First-principles data

A freestanding sheet of HfSnS4 was studied in HSE03, where its ionization energy equals 7.15 eV.
Within GGA-PBE, lead zirconate titanate 50/50 [P4mm, no. 99] (remark: doubtful) is found to have a density of 7.560 g/cm³.
Within MACE-MPA-0 (machine-learned potential), TaNbCN [P-6, no. 174] (-0.75% (11-20) biaxial strain) is found to have a volume of 11.7 Å³/atom.
NbWCr2N2 [P4mm, no. 99] was studied in RPBE (remark: doubtful: the average over energy may be far from the value at the Fermi level itself, and can even change the other way), where its density of states within about 0.2 eV of the Fermi level equals 0.397 states/eV per atom.
Within GGA-PBEsol, Al2GaPAs2 [Imm2, no. 44] (remark: doubtful) is found to have a mean electron mass of 0.33 m_e.
Eu2PbBi2 [Ibam, no. 72] was studied in PBE+U, where its lattice constant a equals 8.496 Å, its lattice constant b equals 13.46 Å and its lattice constant c equals 6.987 Å.
A freestanding sheet of HfZrS2Se2 (in-plane strain: +1%, biaxial) was studied in HSE03, where its calculated band gap equals 1.32 eV.
Pb2HfTiO6 [I4mm, no. 107] was studied in DFT-LDA, where its calculated smallest direct gap equals 2.545 eV.
Within GGA-PBEsol, InGa3P4 [P-4m2, no. 115] is found to have a lowest optical phonon at the zone centre (negative if imaginary) of 67.44 cm⁻¹.
Within GGA-PBEsol, PtPdSi2 [Pmn21, no. 31] (+2% [010] uniaxial strain) is found to have a density of states within about 0.2 eV of the Fermi level of 0.244 states/eV per atom.
Ti3TaNb4Ru8 [P4mm, no. 99] (+1% equibiaxial strain in (100), other strain components zero) was studied in GGA-PBE, where its density of states within about 0.4 eV of the Fermi level equals 0.798 states/eV per atom and its mean in-plane stress, positive in tension equals 5.010 GPa.
Within GGA-PBEsol, Ni2SeS [P-6m2, no. 187] is found to have a volume of 13.8 Å³/atom.